First-principles data

According to r2SCAN+rVV10, 4H-SnS2 (P63mc) has a bulk-to-shear modulus ratio of 1.55, a P-wave velocity V_P of 3.89 km/s, a shear wave velocity of 2.29 km/s, an average elastic wave velocity v_m of 2.54 km/s, a Debye temperature of 266 K and a κ_min of 0.58 W/m·K.
According to r2SCAN+U+rVV10, Mn5CrO12 (C2/m) has an incompressibility of 80 GPa.